1. trigonal In3AlGa2N3Sb3 (P31m, no. 157): r²SCAN density of states within about 0.4 eV of the Fermi energy 0.170 states/eV per atom